Simulation summary

[mBEEF] MgYAu2Hg2 (space group P-3m1, no. 164): density of states within about 0.2 eV of the Fermi energy = 0.401 states/eV per atom